{"compound": "AgGaSeS", "space_group": "I212121", "method": "HSE06", "remark": "doubtful: it includes the strain energy of another functional's geometry", "ΔH_mix relative to AgGaS2 (I-42d) and AgGaSe2 (I-42d) [meV per atom]": 5.766}